Calculated properties

crystal & space group & system & theory & result \\
\hline
MgCdZnTeO6 & Pna21, #33 & - & r2SCAN+rVV10 & mean atomic volume 11.8 A^3/atom \\
LiP3 & P3112 & - & r2SCAN+rVV10 & ρ 2.10 g/cm^3; energy relative to the most stable decomposition products 95 meV/atom; cohesive energy (E_coh) 3.33 eV/atom \\
In2SeS2 & P-3m1, #164 & - & r2SCAN+rVV10 & ρ 4.86 g/cm^3; energy relative to the most stable decomposition products 32 meV/atom; cohesive energy (E_coh) 3.52 eV/atom \\
Os2WAl & Fm-3m, #225 & no spin & r2SCAN+rVV10 & ρ 17.21 g/cm^3; cohesive energy (E_coh) 7.50 eV/atom; density of states at the Fermi energy 0.659 per eV per atom \\
KCuTe & P213, #198 & - & a learned potential, on slabs that it relaxed and DFT didn't & area-weighted surface energy of the Wulff shape (MLIP-relaxed slabs, no DFT relaxation) 0.31 J/m2; percentage area of the dominant form in the equilibrium habit, from slabs optimised with a machine-learned interatomic potential and not DFT 31 %; equilibrium crystal shape (ECS) flatness (slabs relaxed by ML potential, not DFT) 1; Wulff shape elongation (MLIP-relaxed slabs, no DFT relaxation) 1; sphericity of the equilibrium crystal shape from slabs relaxed with a machine-learning potential rather than DFT 0.96 \\
Ba2O(O2) & P4/nmm, #129 & start: r²SCAN & GW (G0W0@r2SCAN) & theoretical band gap Eg 3.53 eV \\
SrNi2Al3 & Cmcm & - & DFT (r2SCAN) & current spin polarization (I_maj − I_min)/(I_maj + I_min) 0.00 %; minimum plasma energy ħω_p over all directions 3.27 eV; largest principal plasma frequency 3.52 eV; product of bulk resistivity and electron mean free path 20.0 10⁻¹⁶ Ω m²; resistivity × electron MFP, best axis 15.5 10⁻¹⁶ Ω m²; ρ0λ along the worst transport axis 23.9 10⁻¹⁶ Ω m² \\
Bi2Mg16Cd7Te23 & P1 & - & HSEsol & ΔHf -0.78 eV/atom \\
Mn2FeOs2Ir & Pmma, #51 & - & DFT (r2SCAN) & maximum on-site magnetic moment 3.24 μB; μ_0M_s 0.00 T; Fermi-level spin polarization magnitude 0.00 %; energy advantage of parallel spin alignment over the best alternative arrangement -135 meV per magnetic atom \\
Cs2PtTe2S & P-1 & (001) surface, against: water & r2SCAN+rVV10 & ionization potential (semilocal DFT) 3.14 eV; semi-local DFT electron affinity (EA) 2.01 eV \\
PbMg38O39 & I4/m & - & DFT (r2SCAN) & mean atomic volume 9.5 A^3/atom \\
(NH4)4KMgZn6In2F21 & P1 & (01-2) surface & DFT (r2SCAN) & surface energy per unit area 0.44 J/m2 \\